Computed values

freestanding (001)-oriented tetragonal Hf0.5Zr0.5O2 (P42/nmc) thin film with a thickness of 6 cation layers, indices defined for lattice constants 3.6, 3.6, 5.2 Å, hafnium and zirconium occupying alternate planes, double-sided adsorption with 3 H2O per side in a 26 Å² cell by HSE06 on r2SCAN+rVV10 geometries (remark: not checked against measurements; the film left that phase as it relaxed, and what it became depends on the search; some molecules are loosely bound and turn easily; sensitive to the arrangement of H) → absolute difference in E_vac between the top and bottom surfaces 0.00 eV
free-standing (-111) slab of monoclinic (P21/c) HfO2 with 5 cation layers, after adsorption of 3 HCl per 44 Å² on each of the two surfaces by PBEsol on r2SCAN+rVV10 geometries (remark: not checked against measurements; sensitive to the arrangement of H) → absolute difference in E_vac between the top and bottom surfaces 0.00 eV
slab model of the antipolar orthorhombic Pbca ZrO2 (100) surface (free-standing, 6 cation layers), hkl in the 10.1 × 5.3 × 5.1 Å cell setting, NH-for-O substitution at 2 per 27 Å² on each face by PBEsol on r2SCAN+rVV10 geometries (remark: not checked against measurements; sensitive to the arrangement of H) → absolute difference in E_vac between the top and bottom surfaces 0.00 eV